Computed values

We ran optPBE-vdW on the (11-20) surface plane of Sc<sub>4</sub>Pt<sub>2</sub>AgZn (space group #166) (11.6 Å film) and found that its DOS within ~0.2 eV of E<sub>F</sub> is 0.765 states/eV per atom.